We ran PET-MAD-S 1.6 (machine-learned potential) on a neutral Ta-on-Hf antisite defect in HfTaSe3Te (space group P3m1, no. 156) (24-atom supercell, referenced to the pure elements) (remark: doubtful: it includes the strain energy of another functional's geometry) and found that its ΔEf is 2.05 eV.
We ran DFT (PBEsol) on a neutral Zn-on-Sc antisite (next to 3 Sc, 1 Y and 12 Zn) in YSc3Zn8 (space group P3m1) (36-atom cell, from the pure elements) and found that its ΔEf is 0.62 eV.
When a neutral Ni vacancy defect in CaLaPt2Ni6B2 (space group P6/mmm, no. 191) (36-atom supercell, referenced to the pure elements) is calculated with DFT (r2SCAN), the ΔEf is 1.83 eV.
We ran DFT (LDA) on a neutral Cu vacancy defect (7-fold site) in Y2Cu2GeSn (space group P3m1, no. 156) (24-atom supercell, referenced to the pure elements) (remark: doubtful: it includes the strain energy of another functional's geometry) and found that its ΔEf is 1.04 eV.